the reaction Al(CH3)3* → Al(CH3)2* + CH3* on Mo(110) precovered with 7.1 F per nm², 1.12 nm² cell / harmonic transition-state theory on optB88-vdW//rev-vdW-DF2 (remark: the same calculation in rev-vdW-DF2 missed its lab check on clean surfaces' barriers; the layer rearranges into a higher form than its reference, and a lower one may exist; no saddle, as the path falls straight to the products; may be too fast, as any rise to the separated fragments isn't counted) / log10 k_fwd (s⁻¹) at 200 °C 12.4 / log10 k_fwd (s⁻¹) at 300 °C 12.6 / log10 k_fwd (s⁻¹) at 400 °C 12.7 / log10 γ (reaction probability per gas-phase collision with the surface, no blocking by the layer, 300 °C) 0.0
Ru(CO)4* → Ru(CO)3* + CO* on Ru(0001) / harmonic transition-state theory on optB88-vdW//rev-vdW-DF2 (remark: the same calculation in rev-vdW-DF2 missed its lab check on barriers; it probably has a faster way to split; an earlier saddle may be higher) / log10 k_fwd (s⁻¹) at 200 °C 12.5 / log10 k_fwd (s⁻¹) at 300 °C 12.8 / log10 k_fwd (s⁻¹) at 400 °C 12.9 / 300 °C reverse rate constant per site at unit coverages, log10(k/s⁻¹) 6.9 / log₁₀ of the surface reaction probability per collision from the gas phase at 300 °C 0.0